Simulation summary

* ZrTcSb [#216]: r2SCAN volume per atom 21.5 Å³/atom
* LaIrGe [#109]: r2SCAN volume per atom 22.7 Å³/atom
* KMgVO4 (potassium magnesium orthovanadate) [#63]: r2SCAN volume per atom 13.3 Å³/atom
* Ca3PbH4 [#123]: r2SCAN volume per atom 17.2 Å³/atom
* Ac2SnTe4Se3 [#38]: r²SCAN+rVV10 volume per atom 31.0 Å³/atom
* CsAuS [#63]: r²SCAN+rVV10 volume per atom 32.3 Å³/atom
* Ba3SrSn3Si [Pmn21]: r2SCAN volume per atom 36.5 Å³/atom
* ScSeCl [#59]: rev-vdW-DF2 volume per atom 24.7 Å³/atom